Computed values

Compound & Symmetry & Method & Remark & Mixing energy relative to WCo$_3$ and WPt$_3$ in the P63/mmc structure [meV per atom] \\
\hline
WCo$_2$Pt & Cmcm, No. 63 & DFT-r2SCAN & doubtful: a missing or small moment may come from starting with too little spin, or none & -11.00 \\